Computed values

Sc₃Al₂GaN₆ [#25] (in the unit cell of Sc₃Al₂InN₆) was studied in r2SCAN, where its directional harmonic mean hole mass ⟨1/m_h*⟩⁻¹ equals 0.445 mₑ.
BiNbO₄ [#52] (applied [100]–[010] shear of +3%) was studied in r2SCAN, where its directional harmonic mean hole mass ⟨1/m_h*⟩⁻¹ equals 2.852 mₑ, its energy relative to the unstrained structure equals 1.049 meV per atom and its shear stress τ equals 0.833 GPa.
MnH₂O₂ [#164] (in the unit cell of MgH₂O₂) was studied in rev-vdW-DF2 (remark: doubtful), where its directional harmonic mean hole mass ⟨1/m_h*⟩⁻¹ equals 1.593 mₑ.
Within PBE, K₂Li₂TeSe₃ [#156] (pressurized to 0.5 GPa) (remark: doubtful) is found to have a directional harmonic mean hole mass ⟨1/m_h*⟩⁻¹ of 1.163 mₑ.
ilmenite NaSbO3 [R-3] (-1% biaxial strain in the (0001) plane) was studied in r2SCAN (remark: doubtful), where its directional harmonic mean hole mass ⟨1/m_h*⟩⁻¹ equals 4.146 mₑ.
B₁₂GeC₂ [#8] was studied in rev-vdW-DF2 (remark: doubtful), where its directional harmonic mean hole mass ⟨1/m_h*⟩⁻¹ equals 0.710 mₑ.
B₂Al₅P₂As₅ [#160] was studied in PBE, where its directional harmonic mean hole mass ⟨1/m_h*⟩⁻¹ equals 0.229 mₑ.
Within r2SCAN, HfSi3O8 [P2/m] (on the lattice of GeSi3O8) is found to have a directional harmonic mean hole mass ⟨1/m_h*⟩⁻¹ of 1.505 mₑ.